Within PBEsol on HSE06 geometries, the Cr–Au complex (Cr_i–Au_Si) in Si (charge 0, spin 3/2, about C3v symmetry, nucleus: Au with 4 Si at 2.32 to 2.50 Å and 1 Cr at 2.61 Å, part of the defect, 2.61 Å from the atom with the most spin) (remark: transition-metal guests' couplings missed their lab check; may be spin-contaminated; sensitive to the k-mesh; the orbital term is left out, and may be large) is found to have an isotropic hyperfine parameter a for ¹⁹⁷Au of 25.3 MHz and a gold-197 anisotropic hf parameter b (A∥ = a + 2b) of 1.77 MHz.